{"compound": "rhombohedral GaInO3", "space_group": "R-3, #148", "system": "at 8 GPa", "method": "DFT-LDA", "effective mass of electrons [mₑ]": 0.20}
{"compound": "tetragonal NiPtFe6", "space_group": "P4/mmm, #123", "method": "PBE+rVV10L", "average volume per atom [Å³/atom]": 12.2}
{"compound": "ZnIn6GeN8", "space_group": "P3m1", "system": "+1.12% shear strain between [1-100] and [0001]", "method": "GFN1-xTB (tight binding)", "energy relative to the unstrained structure [meV per atom]": 0.145, "shear stress τ [GPa]": 0.254}
{"compound": "LaYAl2O6", "space_group": "P4/mmm", "system": "at 20 GPa", "method": "DFT (PBEsol)", "remark": "doubtful", "harmonic mean of the directional hole effective masses [mₑ]": 0.810}
{"compound": "tetragonal Al8NiCo2Fe", "space_group": "P4/mmm, #123", "system": "at 4 GPa", "method": "DFT (PBE)", "average volume per atom [Å³/atom]": 14.9}
{"compound": "Sn3Si", "space_group": "P-4m2", "method": "SevenNet-0 (machine-learned potential)", "average volume per atom [Å³/atom]": 31.7}
{"compound": "rhombohedral AlGa2ScO6", "space_group": "R3, #146", "system": "-1.2% uniaxial strain along [0001]", "method": "GLLB-SC", "calculated energy band gap [eV]": 6.82}
{"compound": "trigonal Sn2ZnNi", "space_group": "P-3m1, #164", "system": "at 7.5 GPa", "method": "r2SCAN meta-GGA", "N(E) within ~0.2 eV of EF [states/eV per atom]": 0.339, "average band velocity magnitude at EF [10⁵ m/s]": 9.758}
{"compound": "half-Heusler PtScSb", "method": "DFT-LDA", "effective mass of electrons [mₑ]": 0.11}
{"compound": "rhombohedral Mn2PBr", "space_group": "R3m, #160", "method": "DFT-LDA", "calculated energy band gap [eV]": 0.00}
{"compound": "orthorhombic TiGeO4", "space_group": "Cmmm, #65", "system": "at 7.5 GPa", "method": "DFT (PBEsol)", "wavenumber of the lowest-lying optical phonon at the Brillouin zone centre (negative if imaginary) [cm^-1]": 119.6}
{"compound": "monoclinic Pd2GeSi", "space_group": "P21, #4", "method": "SCAN", "N(E) within ~0.2 eV of EF [states/eV per atom]": 0.283}
{"compound": "tetragonal Al3As2Sb", "space_group": "I-4m2, #119", "method": "DFT (PBEsol)", "compression modulus [GPa]": 65}
{"compound": "monoclinic Si5GeN8", "space_group": "Pm, #6", "system": "-2.4% uniaxial strain along [010]", "method": "DFT (PBEsol)", "energy relative to the unstrained structure [meV per atom]": 9.624, "uniaxial stress (tension positive) [GPa]": -11.95}
{"compound": "cubic ZnCdS2", "space_group": "F-43m, #216", "method": "Stillinger-Weber (force field)", "average volume per atom [Å³/atom]": 22.2}
{"compound": "tetragonal Mn4Rb2O9", "space_group": "P42/m, #84", "method": "r2SCAN meta-GGA", "largest atomic spin magnetic moment [μB]": 2.740}